TlYNa2Br6 (space group R3), In atom occupying a Tl lattice site, 1 out of 4 / HSE06 / lattice constant a 7.568 Å / c lattice constant 20.77 Å / average nearest-neighbor distance at the 6-coordinate dopant site 3.343 Å / per-atom volume change ΔV/V0 -0.111 %
SnVO2 (space group R-3m) / r²SCAN / lattice constant a 3.068 Å / c lattice constant 19.88 Å / volumetric mass density 6.198 g/cm^3 / ⟨dNN⟩ 2.106 Å / minimum interatomic distance 2.043 Å
Cu4Ta5Ge4 (space group P-1) / r²SCAN / lattice constant a 3.666 Å / b-axis length 7.476 Å / c lattice constant 7.476 Å
AlCo2Ta2 (space group P4/mbm) / r²SCAN / lattice constant a 6.817 Å / c lattice constant 3.063 Å / volumetric mass density 11.82 g/cm^3 / ⟨dNN⟩ 2.504 Å / minimum interatomic distance 2.461 Å
GaZr4Si (space group P4/mcc) / r²SCAN / lattice constant a 6.670 Å / c lattice constant 5.361 Å / volumetric mass density 6.444 g/cm^3 / ⟨dNN⟩ 2.779 Å / minimum interatomic distance 2.680 Å
Ga3Mo (space group P42/mnm), Al atom occupying a Ga lattice site (3-fold site), 1 out of 24 / r²SCAN / lattice constant a 6.483 Å / c lattice constant 7.374 Å / average nearest-neighbor distance at the 3-coordinate dopant site 2.664 Å / per-atom volume change ΔV/V0 -0.024 %
AlTi5HfC3 (space group R3m) / r²SCAN / lattice constant a 3.068 Å / c lattice constant 50.51 Å
SrPtCuAl5 (space group Imm2) / r²SCAN / lattice constant a 4.079 Å / b-axis length 7.291 Å / c lattice constant 9.903 Å
La2SrO4 (space group Fd-3m) / HSE06 / lattice constant a 10.30 Å
AlAg3 (space group C2/m), Ga atom occupying an Al lattice site, 1 out of 8 / r²SCAN / lattice constant a 5.747 Å / b-axis length 5.749 Å / c lattice constant 8.566 Å / average nearest-neighbor distance at the 12-coordinate dopant site 2.879 Å / per-atom volume change ΔV/V0 0.207 %
AlAu5Mn (space group P4/mmm), Re atom occupying a Mn lattice site, 1 out of 4 / r²SCAN / lattice constant a 4.191 Å / c lattice constant 7.027 Å / average nearest-neighbor distance at the 12-coordinate dopant site 2.904 Å / per-atom volume change ΔV/V0 -0.101 %
Ga2Ir (space group P-62m) / r²SCAN / lattice constant a 7.093 Å / c lattice constant 3.064 Å / volumetric mass density 12.38 g/cm^3 / ⟨dNN⟩ 2.581 Å / minimum interatomic distance 2.532 Å